DFT results

crystal	symmetry	case	method	remark	substitutional energy [eV]
Zr3IrNi2Zn3	P-62m, #189	Mn_Ni, 1 in every 6 substituted	PBEsol	-	1.18
ordered Zr0.5Ti0.5Te2	P2/m, #10	Bi_Zr, 1 in every 4 substituted	SevenNet-l3i5 (machine-learned potential)	doubtful: it includes the strain energy of another functional's geometry	2.50
CaPdRuGe2	I-4m2, #119	Cu_Pd, 1 in every 5 substituted	BLYP	doubtful: it includes the strain energy of another functional's geometry	1.10
AgCu2	Fd-3m, #227	In_Ag, 1 in every 8 substituted	rMS-RPBEl	doubtful: it includes the strain energy of another functional's geometry	-0.28
Co2AlSi2	P-3m1, #164	Ir_Al, 1 in every 6 substituted	PBEsol	-	2.20
Fe7Co	I4/mmm	Pt substituting for Fe (site 1 of 3), 1 in 28	PBEsol	-	-0.08
Sc6ZnSnN8	P-42m, #111	Y_Sc (site 2 of 3), 1 in every 12 substituted	vdW-DF-cx	doubtful: it includes the strain energy of another functional's geometry	0.52
YCuOSe	P4/nmm	Ni substituting for Cu, 1 in 8	r2SCAN+rVV10	-	0.64
Y2IrGa3	P6_3/mmc, #194	Si_Ga, 1 in every 18 substituted	PBEsol	-	0.17
InGa3Al2As6	P1	Hg substituting for In, 1 in 4	MACE-MPA-0 (machine-learned potential)	-	0.87
CuGaTe2	P3m1, #156	As_Te (next to 3 Cu and 1 Ga), 1 in every 18 substituted	PBEsol	-	0.41
Mn2CoGe	F-43m	Pd substituting for Ge, 1 in 8	SevenNet-0 (machine-learned potential)	-	0.97